Simulation summary

Nb2SeS2 (space group C2221); r²SCAN+rVV10; enthalpy of formation -1.25 eV atom⁻¹
SrSc₂IrO₆ (strontium scandium iridium oxide) (space group P1); r2SCAN meta-GGA; enthalpy of formation -2.79 eV atom⁻¹
TiMnCo₄Ge₂ (titanium manganese cobalt germanide) (space group I4₁/amd); r2SCAN meta-GGA; enthalpy of formation -0.39 eV atom⁻¹
Mo₇B₂ (molybdenum boride) (space group P2₁/m); r2SCAN meta-GGA; enthalpy of formation -0.15 eV atom⁻¹